First-principles data

When the reaction CCTBA → Co2(CO)5(C6H10)* + CO (CCTBA = dicobalt hexacarbonyl tert-butylacetylene) at a full inhibitor layer of (dimethylamino)trimethylsilane (bound by SiMe3(NMe2) + H* → SiC3H9* + C2H7N; 2.8 per nm²), less one molecule per cell, on a-SiO2 (4.1 OH/nm²) (1.45 nm² surface unit cell) is calculated with ωB97M-V//r²SCAN+rVV10 (remark: not checked against measurements; its electronic state is in doubt; one patch of a glass that a learned potential made; the slab has a lower form), the reaction energy (from the separated reactants to the adsorbed products) is 0.28 eV and the reaction energy (from the separated reactants to the separated products) is 0.41 eV. We ran r²SCAN+rVV10 on the reaction O-[C6H15Si]* + Hf(NMe2)4 → O-Hf(NMe2)3* + [C6H15Si]NMe2 (Hf(NMe2)4 = tetrakis(dimethylamido)hafnium) at a full inhibitor layer of butyl(dimethylamino)dimethylsilane (bound by SiMe2(nBu)(NMe2) + H* → SiC6H15* + C2H7N; 2.5 per nm²), less one molecule per cell, on a-HfO2 (6.7 OH/nm²) (1.19 nm² surface unit cell) (remark: not checked against measurements; one patch of a glass that a learned potential made; other bonds change too) and found that its reaction energy (from the separated reactants to the adsorbed products) is -0.05 eV and its reaction energy (from the separated reactants to the separated products) is -1.05 eV. When the reaction Ru(EtCp)2 → Ru(EtCp)* + EtCp* (Ru(EtCp)2 = bis(ethylcyclopentadienyl)ruthenium) on bare Cu(100) slab (1.01 nm² surface unit cell) is calculated with RPBE//r²SCAN+rVV10 (remark: not checked against measurements), the reaction energy (from the separated reactants to the adsorbed products, with the surface annealed) is 1.21 eV. When the reaction Mo(cht)(CO)3 → C10H7MoO3* + H* (by C-H scission, on the surface's metal atoms; Mo(cht)(CO)3 = tricarbonyl(cycloheptatriene)molybdenum) at a full inhibitor layer of acetylacetone (enol) (bound by Hacac → C5H7O2* + ½ H2; 3.4 per nm²), less one molecule per cell, on TiN (100), bare (1.78 nm² surface unit cell) is calculated with rev-vdW-DF2//r²SCAN+rVV10 (remark: not checked against measurements; a product has no bond to the surface, and might desorb), the reaction energy (from the separated reactants to the adsorbed products) is 0.69 eV. We ran RPBE//r²SCAN+rVV10 on the reaction MoO2Cl2 → MoOCl2* + O* on W(110) + (2×1)-O(3-fold hollow) at θ = 1/2 (1.13 nm² surface unit cell) (remark: not checked against measurements; the path was followed in a higher electronic state) and found that its reaction energy (from the separated reactants to the adsorbed products) is -0.50 eV. We ran optB88-vdW//r²SCAN+rVV10 on the reaction C5H7O2* + H2O → Hacac + OH* at a full inhibitor layer of acetylacetone (enol) (bound by Hacac → C5H7O2* + ½ H2; 2.7 per nm²) on bare Co(0001) slab (1.47 nm² surface unit cell) (remark: r2SCAN+rVV10 missed its lab check on layers' densities and losses) and found that its reaction energy (from the separated reactants to the adsorbed products) is 0.34 eV, its reaction energy (from the separated reactants to the separated products) is 0.78 eV and its desorption energy of the gaseous product is 0.44 eV. We ran ωB97M-V//r²SCAN+rVV10 on the reaction N-H* + Hf(MeCp)2Me(OMe) → N-Hf(MeCp)2(OMe)* + CH4 (Hf(MeCp)2Me(OMe) = methoxo(methyl)bis(methylcyclopentadienyl)hafnium) on Si(100)-(2×1) with one Si–NH2 and one Si–H per dimer and all Si–NH2 sites along the same edge of the row (1.18 nm² surface unit cell) (remark: not checked against measurements) and found that its reaction energy (from the separated reactants to the adsorbed products) is -1.76 eV, its reaction energy (from the separated reactants to the separated products) is -1.63 eV and its desorption energy of the gaseous product is 0.13 eV. When the reaction HfCp(NMe2)3 → C11H22HfN3* + H* (by C-H scission, on the surface's metal atoms; HfCp(NMe2)3 = (cyclopentadienyl)tris(dimethylamido)hafnium) on Ru(0001), with a quarter layer of O in hcp hollows (2×2) (1.01 nm² cell) is calculated with r²SCAN+rVV10 (remark: not checked against measurements), the reaction energy (from the separated reactants to the adsorbed products, with the surface annealed) is -2.53 eV. We ran HSE06-D3(BJ)//r²SCAN+rVV10 on the reaction [C6H6N]* + Ru(tmm)(CO)3 → [C6H6N]Ru(tmm)(CO)2* + CO (Ru(tmm)(CO)3 = tricarbonyl(trimethylenemethane)ruthenium) at a full inhibitor layer of aniline (bound by aniline + OH* → C6H6N* + H2O; 2.7 per nm²), less one molecule per cell, on amorphous MoO3 with 4.1 OH per nm² (a model of molybdenum's native oxide) (1.46 nm² cell) (remark: not checked against measurements; one patch of a glass that a learned potential made) and found that its reaction energy (from the separated reactants to the adsorbed products) is 0.57 eV and its reaction energy (from the separated reactants to the separated products) is 0.86 eV.